Simulation summary

With SevenNet-l3i5+D3(BJ) (machine-learned potential), we obtain for orthorhombic In$_2$Ga$_4$PAs$_5$ [Pmm2, #25] (-3.6% [001] uniaxial strain, lateral dimensions fixed) (remark: without LO-TO splitting) a top zone-centre optical mode of 363 1/cm.
Calculations on cubic Nb$_2$CrMn [Fm$\bar{3}$m, #225] (uniaxial strain ε = -1% along [001]) with PET-OMat-S (machine-learned potential) (remark: without LO-TO splitting) yield a top zone-centre optical mode of 258 1/cm.
Calculations on orthorhombic NbMo$_2$ [Fmmm, #69] with r2SCAN meta-GGA (remark: without LO-TO splitting) yield a top zone-centre optical mode of 237 1/cm.
Calculations on monoclinic Rb$_2$ZrCl$_2$Br$_4$ [C2/m, #12] with r2SCAN meta-GGA (remark: without LO-TO splitting) yield a top zone-centre optical mode of 305 1/cm.
With HSE06 hybrid DFT, we obtain for tetragonal CsF$_2$ [I4/mmm, #139] (remark: doubtful: the differences between the cells may be largely numerical noise or rounding; without LO-TO splitting) a top zone-centre optical mode of 306 1/cm.
With DFT (PBEsol), we obtain for PbSnO3 [R-3] (on the lattice of CdSnO3) (remark: without LO-TO splitting) a top zone-centre optical mode of 650 1/cm.
Calculations on beta-SeO$_2$ (-1.6% (001) biaxial strain) with PET-OMat-S+D3(BJ) (machine-learned potential) (remark: without LO-TO splitting) yield a top zone-centre optical mode of 883 1/cm.
With MACE-MPA-0 (machine-learned potential), we obtain for rhombohedral CaBi$_2$SnO$_6$ [R3, #146] (remark: without LO-TO splitting) a top zone-centre optical mode of 547 1/cm.
Calculations on Ga2SbTe4 [I4/m] with HSE06 hybrid DFT (remark: without LO-TO splitting) yield a top zone-centre optical mode of 227 1/cm.
Calculations on hexagonal RbAgS [P6$_3$/mmc, #194] with DFT (PBEsol) (remark: without LO-TO splitting) yield a top zone-centre optical mode of 207 1/cm.
With PET-OMat-S (machine-learned potential), we obtain for NaCl-type SnSe (uniaxial strain ε = -3% along [111]) (remark: without LO-TO splitting) a top zone-centre optical mode of 24 1/cm.
Calculations on hexagonal TaCu [P$\bar{6}$m2, #187] with MACE-MPA-0 (machine-learned potential) (remark: without LO-TO splitting) yield a top zone-centre optical mode of 163 1/cm.
With GFN1-xTB (tight binding), we obtain for 4H-Ag (uniaxial strain ε = -2.4% along [11$\bar{2}$0]) (remark: without LO-TO splitting) a top zone-centre optical mode of 162 1/cm.
With DFT (PBEsol), we obtain for AlGa3Se6 [P1] (on the lattice of AlGa3S6) (remark: without LO-TO splitting) a top zone-centre optical mode of 421 1/cm.
With rVV10, we obtain for trigonal GaAl$_3$N$_3$As [P3m1, #156] (lattice fixed to that of GaAl$_3$N$_3$Sb) (remark: without LO-TO splitting) a top zone-centre optical mode of 742 1/cm.
With r2SCAN meta-GGA, we obtain for tetragonal Si$_7$C [P$\bar{4}$m2, #115] (-0.8% (110) biaxial strain) (remark: without LO-TO splitting) a top zone-centre optical mode of 593 1/cm.